r²SCAN+rVV10 with HSE06 band edges gives an arsenic monovacancy (V_{As}) in tetragonal K2Mg2AsP (P4mm) an emission bandwidth at 300 K for electron capture by a center of charge +2 of 0.34 eV.
DFT-r2SCAN predicts that the (103) surface of Ca3Al2O6 (I4/mmm) (ending in O over Ca and, on the other side, ending in 2 O over Al and Ca) has a surface energy averaged over both terminations of 1.31 J m⁻², an E − E_VBM of occupied surface states of 0.37 eV, an offset of the empty surface band minimum below the bulk CBM of 0.78 eV and a mean tensile surface stress τ (in-plane average) of 1.8 N/m.
DFT-r2SCAN gives the (100) face of cubic Ti4P3 (I-43d) (half a layer of P termination above 2 Ti) a work function Φ of 4.16 eV.
DFT-r2SCAN predicts that the (21-34) face of rhombohedral Bi6VO12 (R-3) (4 O termination above O) has an isotropic part of the surface stress tensor (positive for tension) of -0.9 N/m.